Ru6NiCu2Al5 (P4mm) by DFT (PBEsol) => K_0 218 GPa
MgSiPAs (Cc) by DFT (PBEsol) => K_0 69 GPa
Ir12Co2Ni (I4/m) by PET-OMat-S (machine-learned potential) => K_0 295 GPa
TiAuIn (Cmcm) by SevenNet-0 (machine-learned potential) => K_0 121 GPa
Ga2Al5Sb7 (R3m) by DFT (PBEsol) => K_0 53 GPa
HfSi2 (P2_1/m) by DFT (PBEsol) => K_0 139 GPa
LiAgGa2S4 (I-4) by HSE06 hybrid DFT => K_0 55 GPa
chalcopyrite AgInSe2 (I-42d) by r2SCAN meta-GGA => K_0 51 GPa [expt.: bulk modulus 42 GPa (chalcopyrite)]